DFT results

compound & space group & case & functional & remark & result \\
\hline
O2Ti(B) & - & under biaxial strain of +1.6% in the (001) plane & GFN1-xTB (tight binding) & - & energy relative to the unstrained cell 4.727 meV/atom; mean in-plane stress, positive in tension 4.327 GPa \\
monoclinic ordered In0.2Al0.2Ga0.6Sb & Pm, #6 & +1% [001] uniaxial strain & PBEsol & - & energy relative to the unstrained cell 0.725 meV/atom; uniaxial stress, positive in tension 0.828 GPa \\
monoclinic C2Ge2Si3Ta & Pm, #6 & +1.6% [100] uniaxial strain & PET-OMat-S (machine-learned potential) & - & energy relative to the unstrained cell 2.504 meV/atom; uniaxial stress, positive in tension 3.359 GPa \\
WMoSe4 & P-3m1 & -0.5% uniaxial strain along [11-20] & MACE-MPA-0+D3(BJ) (machine-learned potential) & - & energy relative to the unstrained cell 0.292 meV/atom; uniaxial stress, positive in tension -0.922 GPa \\
tetragonal Li2S4SnZn & I-42m, #121 & ε = +1.5% along [100], all other strain components zero & PET-OMAD-S (machine-learned potential) & - & energy relative to the unstrained cell 0.926 meV/atom; uniaxial stress, positive in tension 0.953 GPa \\
Ca2CdGe & Fmmm & +1% uniaxial strain along [001] & PET-OMat-S (machine-learned potential) & - & energy relative to the unstrained cell 0.384 meV/atom; uniaxial stress, positive in tension 0.432 GPa \\
tetragonal Al2GaGeMn2 & P4mm, #99 & ε_biax = +1.6% in the (001) plane, all other strains zero & PBE & doubtful & energy relative to the unstrained cell 5.898 meV/atom \\
ScGaN2 & P-4m2 & +3% uniaxial strain along [100] & PET-OMat-S (machine-learned potential) & - & energy relative to the unstrained cell 6.429 meV/atom; uniaxial stress, positive in tension 5.116 GPa \\
orthorhombic BaCu2Se4Sn & Ama2, #40 & under biaxial strain of -2% in the (001) plane & MACE-MPA-0 (machine-learned potential) & - & energy relative to the unstrained cell 4.615 meV/atom; mean in-plane stress, positive in tension -1.392 GPa \\
LaAgOS & P3m1 & +1.6% biaxial strain in the (0001) plane, other dimensions held & PBE & - & energy relative to the unstrained cell 7.502 meV/atom; mean in-plane stress, positive in tension 3.354 GPa \\
rhombohedral NaNbO3 & R3m, #160 & under biaxial strain of -1.5% in the (0001) plane & PW91 & - & energy relative to the unstrained cell 4.774 meV/atom; mean in-plane stress, positive in tension -4.085 GPa \\
cubic perovskite SrNbO3 & Pm-3m & +2.4% biaxial strain in the (001) plane, other dimensions held & PET-OMat-S (machine-learned potential) & - & energy relative to the unstrained cell 18.39 meV/atom; mean in-plane stress, positive in tension 8.502 GPa \\
cubic BaO3Zr & Pm-3m, #221 & under biaxial strain of +1.5% in the (001) plane & PBEsol & - & energy relative to the unstrained cell 6.889 meV/atom; mean in-plane stress, positive in tension 5.020 GPa \\
Fe7Ni & C2/m & +1% biaxial strain in the (001) plane & PET-OMat-S (machine-learned potential) & - & energy relative to the unstrained cell 2.277 meV/atom; mean in-plane stress, positive in tension 3.112 GPa \\
orthorhombic ordered Ge0.5Sn0.5O2 & Cmmm, #65 & +3% [010] uniaxial strain & SevenNet-l3i5 (machine-learned potential) & - & energy relative to the unstrained cell 10.17 meV/atom; uniaxial stress, positive in tension 9.256 GPa \\
ZnLa2O4 & I4/mmm & +3.38% shear strain between [110] and [001] & MACE-MPA-0+D3(BJ) (machine-learned potential) & - & energy relative to the unstrained cell 2.506 meV/atom; shear stress 1.804 GPa \\